Calculated properties

rev-vdW-DF2 predicts that CH3CHNH(a) → CH3CNH(a) + H(a) on the Rh(111) facet has a C-H distance in the transition state (breaking bond) of 1.40 Å, a magnitude of the transition state's imaginary frequency (rigid slab) of 494 cm-1, a net Bader charge on the adsorbate in the transition state of -0.22 e and a zero-point correction to the forward barrier of -0.12 eV.

CCSD(T)//ωB97X-D3(BJ) gives the gas-phase dissociative ionization e⁻ + InCl(OH) → In(OH)⁺ + Cl + 2 e⁻ (remark: not checked against measurements) a thermochemical threshold energy at 0 K of 11.07 eV.

rev-vdW-DF2//r²SCAN+rVV10 gives the reaction Al(C2H5)2* + F* + Zn(C2H5)2(g) → Al(C2H5)3* + ZnF(C2H5)(g) at the added Al atom (originally bonded to 5 F) on α-AlF3(01-12) with a single AlF3 ad-unit (cell area 1.92 nm²) (remark: not checked against measurements; a state may be metastable) a reaction energy of the ligand's uptake of 1.58 eV.

DFT-r2SCAN predicts that W substituting for Si at the (112)[1-10] symmetric tilt grain boundary in C11b MoSi2 (substituting for Si 2.8 Å from the boundary plane, one solute atom per 0.82 nm²) (remark: not checked against measurements) has a segregation energy from a substitutional site in bulk MoSi2 (negative if bound) of -1.34 eV.

LAK with a full core hole on r²SCAN geometries predicts that an O atom (neighbours Ga at 1.82 Å (which has 4 O), In at 2.10 Å (5 O), In at 2.45 Å (6 O)) in non-crystalline InGaZnO4 formed by cooling at 270 kelvin per picosecond (defect-free, quenched sample 4, rearranged to a lower-energy structure, broadened by 1 eV, energy axis aligned to the experimental ZnO peak) (remark: such values missed their lab check; a learned potential made the glass) has an onset of the O K-edge absorption (where the cross-section reaches 0.25 Mb) of 531.17 eV, a centroid of the O K-edge absorption (over 528 to 548 eV) of 538.29 eV, a peak energy of the O K-edge absorption (1st of 3 peaks) of 533.3 eV, a peak energy of the O K-edge absorption (2nd of 3 peaks) of 536.5 eV and a peak energy of the O K-edge absorption (3rd of 3 peaks) of 538.4 eV.

DFT-r2SCAN gives Pb on Pd's site in amorphous Pd78Cu6Si16 (mean over sites) (remark: this method missed its lab check; a learned potential made the glass; only 1 site gave a value; sites were chosen for an easy hop of the host's atom) an activation energy of the vacancy hop relative to Pd's own (barrier difference less binding) of -0.25 eV.

ωB97M(2) with measured sublimation enthalpies and rev-vdW-DF2's formation energy of the solid gives the reaction Co(CH2CHCH2)(CO)3(g) + 2/3 Si3H8(g) → CoSi2(s) + 1/2 C2H4(g) + C2H2(g) + 3 CO(g) + 19/6 H2(g) (remark: the same calculation in ωB97M-V missed its lab check) a reaction enthalpy at 298 K of 3.85 eV.

optB86b-vdW predicts that a 7-layer stack of WSe2 in AbA BcB CaC AbA BcB CaC AbA stacking (sites lettered from the bottom, anions in capitals) (remark: not checked against measurements) has a lattice constant (fixed at the lone layer's) of 3.297 Å, an interlayer binding energy (per interface) of 24.87 meV/Å², an electrostatic potential step (vacuum above minus below) of -304.8 mV and an out-of-plane 2D polarization (positive upward) of -2.699 pC/m.

rev-vdW-DF2 predicts that H2 adsorbed on Ru(0001) precovered with 1.3 cymene per nm² (1.59 nm² cell, cymene: p-cymene) (remark: this method missed its lab check on clean surfaces; an adsorbed state may be short-lived; it may split as it lands; the clean surface's cell may differ in width) has a change in adsorption energy from the clean surface (positive if weaker) of 0.11 eV.

HSE06 at r²SCAN's lattice predicts that Ti on Si's site next to interstitial H in beta-Si3N4 in P63/m (charge -1, Cs symmetry, local vibrational mode: the 3rd highest of 8) has a harmonic wavenumber of 1370 cm-1.

optB88-vdW on rev-vdW-DF2 geometries gives an ordered monolayer of the alcohol C12H26O (R-OH → RO* + ½ H2, R = dodecyl) on clean W(110) single-crystal surface (Γ = 3.54 molecules nm⁻², 1/cell) (remark: this kind of calculation missed its lab check; such changes were mostly too negative; noisy by about 0.05 eV) a change in work function on coating of -2.09 eV.

DFT-r2SCAN gives O vacancy with 2 added H atoms near the amorphous Al2O3/amorphous InGaZnO4 interface (depth in a-Al2O3 = 5.1 Å, relative to interface 2) (remark: one site in one model; includes a wider rearrangement of the stack; a lower structure may be missing; the passivant doesn't stay bonded at the defect; an unsure charge correction; not checked against measurements) a binding energy (positive if bound) relative to 2 free H atoms (Fermi level at the VBM of amorphous InGaZnO4) of 8.73 eV, a binding energy (positive if bound) relative to 2 free H atoms (Fermi level at mid-gap of amorphous InGaZnO4) of 7.22 eV and a binding energy (positive if bound) relative to 2 free H atoms (Fermi level at the CBM of amorphous InGaZnO4) of 5.70 eV.

LAK on r²SCAN geometries predicts that an O atom (bonded to 3 In; 2.61 Å from the defect) at an O vacancy holding two H (charge 0; as two H on metals; the missing O was bonded to 4 In; nearest metals In at 2.1 Å, In at 2.2 Å, In at 2.6 Å, In at 2.6 Å and In at 3.3 Å) in non-crystalline In–Ga–Zn oxide with [In]:[Ga]:[Zn] = 4:2:3 (remark: such values missed their lab check; a learned potential made the glass) has a quadrupole coupling C_Q of ¹⁷O of 5.44 MHz.

transition-state theory on PBE0-D3(BJ) gives the gas-phase reaction SnMe3(tBu) → SnHMe3 + Me2C=CH2 (remark: not checked against measurements) a log10 of the high-pressure rate constant in s⁻¹ (200 °C) of -22.1, a log10 of the high-pressure rate constant in s⁻¹ (300 °C) of -15.8 and a log10 of the high-pressure rate constant in s⁻¹ (400 °C) of -11.4.

optB88-vdW//rev-vdW-DF2 predicts that H-H bond scission in adsorbed H2 to give 2 H* on Mo(321) precovered by 13.5 H nm⁻² (A = 1.11 nm²) (remark: not checked against measurements) has a reaction energy (each species adsorbed separately) of -0.60 eV.

DFT-r2SCAN gives a Ga atom (neighbours O at 1.83, 1.85, 1.86 and 1.92 Å; nearest metal Zn at 2.79 Å; 2.92 Å from the defect) at interstitial H (charge +1; as a hydroxyl; nearest metals In at 2.5 Å, In at 2.7 Å, In at 2.7 Å, In at 2.9 Å and Ga at 2.9 Å) in non-crystalline In–Ga–Zn oxide with [In]:[Ga]:[Zn] = 3:2:1 (remark: such values missed their lab check; a learned potential made the glass; the sign means little, as η is near 1) a quadrupole coupling C_Q of ⁷¹Ga of -15.9 MHz and a field-gradient asymmetry η of 0.94.